Crystal	Space group	Case	Theory	Remark	Result
α-cristobalite SiO2(101) with 4.9 Cl per nm²	-	etch step (*O)2SiCl2 + HCl(g) + H2O(g) → (*O)SiCl3 + *OH + H2O(g) (HCl breaking the Si-O back bond, with H2O as the proton's relay; once the site has reacted with 1 HCl), 1.63 nm² cell	HSE06-D3(BJ)//r2SCAN+rVV10 with a ωB97M-V cluster correction	not checked against measurements	co-adsorption energy of both molecules before reaction (negative if bound) -0.55 eV; reaction energy (from the separated reactants to the separated products) 0.84 eV; reaction energy (from the separated reactants to the adsorbed products, before desorption) 0.33 eV
monoclinic hafnium(IV) oxide	-	nearest-neighbor Si(Hf)–Nb(Hf) pair, lowest formation energy configuration for each q	HSE06	not checked against measurements	relaxation volume (charge 0) -1.6 Å³
amorphous indium zinc oxide with an atomic In:Zn ratio of 5:1	-	O atom (bonded to 3 In and 1 Zn; 3.87 Å from the defect) at an O vacancy (charge +2; the missing O was bonded to 4 In; nearest metals In at 1.8 Å, In at 2.4 Å, In at 2.9 Å, In at 3.0 Å and Zn at 3.2 Å)	r2SCAN	not checked against measurements; a learned potential made the glass; without the cell's charged background, about 0.2 eV higher per unit of positive charge; with the core hole its sign may differ	initial-state O 1s binding-energy shift (relative to its element's mean in the defect-free film) 0.08 eV; initial-state O 1s binding-energy shift (relative to the same atom without the defect) 0.22 eV
zirconium(IV) carbide (ZrC)	#225	pure shear stress on the (111) plane in the [11-2] direction	r2SCAN	past the first instability in r2SCAN	distance between the Zr-C neighbours that the load stretches most (at 38.5% shear strain) 2.690 Å; distance between the Zr-C neighbours that the load stretches most (at 42% shear strain) 2.731 Å; distance between the Zr-C neighbours that the load stretches most (at 45.5% shear strain) 2.773 Å; distance between the Zr-C neighbours that the load stretches most (at 49% shear strain) 2.817 Å; distance between the Zr-C neighbours that the load stretches most (at 52.5% shear strain) 2.861 Å
pristine (001) facet of C54-type TiSi2	-	Si atom (bonded to 2 H, and to 2 Si and Ti of the surface) of intact adsorbed SiH2, adsorption density 0.64 nm⁻²	r2SCAN+rVV10	the thin slab distorts; the surface is metastable, as it has a lower form	shortest bond length Si-H 1.49 Å; longest bond length Si-H 1.65 Å; shortest bond length Si-Si (to the surface) 2.28 Å; longest bond length Si-Si (to the surface) 2.29 Å; bond length Si-Ti (to the surface) 2.65 Å; height above the adsorbate-free surface's top heavy atom 1.6 Å
aqueous reaction of water with the SiGe model cluster GeH(SiH3)2-OH that breaks the Ge–O bond	-	3 additional explicit water molecules, pure water, associative mechanism	ωB97M-V/C-PCM//B3LYP-D4	this method missed its lab check	Gibbs energy barrier at 25 °C (largest rise from the reactants or any minimum reached first) 107.5 kJ/mol; log10 of the Eyring rate per bond in s⁻¹ (25 °C, in pure water) -6.0
Si(100)-(2×1) with every dimer capped by one OH and one H, the OH groups aligned on one side of the row	-	C atom (in a molecule with no bond to the surface; bonded to 2 O and C) of intact adsorbed EtCOOH, adsorption density 0.85 nm⁻²	r2SCAN+rVV10	the surface is metastable, as it has a lower form; at best metastable, as a reacted form is lower	shortest bond length C-O 1.22 Å; longest bond length C-O 1.32 Å; bond length C-C 1.50 Å; height above the adsorbate-free surface's top heavy atom 1.3 Å
adsorbate-free Ti(0001) surface	-	ordered monolayer of the thiol C12H26S (R-SH → RS* + ½ H2, R = dodecyl), 4.49 × 10¹⁴ molecules/cm², 1 per cell	rev-vdW-DF2	this kind of calculation missed its lab check; r2SCAN+rVV10's magnetism here may be an artefact; such changes were mostly too negative; without spin, though the layer may be magnetic	change in work function on coating -1.93 eV
LiF surface with (100) orientation	-	ligand transfer F* + Htfac → tfac* + HF (tfac = trifluoroacetylacetonate), which hands tfac to a top Li atom (originally bonded to 5 F), 1.18 nm² slab cell	RPBE//r2SCAN+rVV10	r2SCAN+rVV10 missed its lab check on barriers; a higher saddle may lie on the way; a lower path may exist; includes a rearrangement after desorption; the barrier may be largely the molecule's release from another site; the saddle may be that of another motion	overall barrier (largest rise from any state to a later one, desorption included) 1.95 eV
amorphous InGaZnO_x (In/Ga/Zn molar ratio 1/1/2)	-	In atom (bonded to 5 O; 3.92 Å from the defect) at interstitial H (charge -1; as a hydroxyl; nearest metals Zn at 2.5 Å, Zn at 2.6 Å, Ga at 2.7 Å, In at 2.9 Å and Zn at 3.0 Å)	r2SCAN	such values missed their lab check, which had only other elements; a learned potential made the glass; metals trap two of the electrons, and in HSE06 such forms are almost never as stable as charge +1; includes a lasting rearrangement of the glass; the sign means little, as η is near 1	quadrupole coupling C_Q of ¹¹⁵In -291 MHz; field-gradient asymmetry η 0.95
4H-SiC	P63mc	As on Si's site next to vanadium (V, which isn't a vacancy) on Si's site, 4H polytype, charge +1, spin 1/2, on the hexagonal site of Si and the quasi-cubic site of Si, about Cs symmetry, nucleus: C with 2 Si at 1.90 Å, 1 As at 1.91 Å and 1 V at 2.02 Å, 2.02 Å from the atom with the most spin	DD-PBE0 on HSE06 geometries	-	isotropic ¹³C hyperfine coupling a -18.7 MHz; axial ¹³C hyperfine coupling b (A∥ = a + 2b) 0.88 MHz; net spin on the atom (in its Voronoi cell) -0.004 electrons
the reaction Hf(CH3O)* + H* → Hf* + CH3OH* on Si-terminated HfSi(210) (axes b < c < a)	-	-	RPBE//rev-vdW-DF2	the saddle is only one stage's, and another may be higher; the barrier may be too low, as DFT didn't follow the whole path; DFT didn't follow the whole path	activation barrier from the separately adsorbed reactants 2.02 eV